We ran SevenNet-l3i5 (machine-learned potential) on VNb3C2N2 (space group #156) and found that its compression modulus is 273 GPa.
We ran DFT-PBEsol on BaCs3 (space group #225) and found that its compression modulus is 3 GPa.
When Ba4Hf2Zr2S11O (space group I4/mmm) is calculated with SevenNet-0 (machine-learned potential), the compression modulus is 75 GPa.
When InGaS3 (space group R3c) is calculated with DFT-PBE, the compression modulus is 69 GPa.
We ran SevenNet-0 (machine-learned potential) on LaLuY2O6 (space group P3m1) and found that its compression modulus is 132 GPa.
When Na2Cs2PBr (space group #99) is calculated with DFT-PBE, the compression modulus is 12 GPa.
We ran DFT-PBE on Y2ScInN4 (space group R-3m) and found that its compression modulus is 168 GPa.
We ran PET-OMat-S+D3(BJ) (machine-learned potential) on Sn3S5Se (space group #146) and found that its compression modulus is 28 GPa.